{"formula": "Q³ α-cristobalite SiO2(101) surface (4.9 SiOH nm⁻²)", "case": "band of the O-H stretch of OH bonded to Si (one mode per cell) at the reacting site after the step O-SiMe3* + SiH2Cl2 → O-SiH2Cl* + SiMe3Cl (earlier: SiMe3(NMe2) binds at O-H and loses NMe2 as HNMe2), lateral cell size 1.6 nm²", "xc": "r2SCAN+rVV10", "remark": "the product may have lower forms", "bond length averaged over the stretching bonds [Å]": 0.960, "axial component of the bond's Cartesian interatomic force constant [eV/Å²]": 50.3}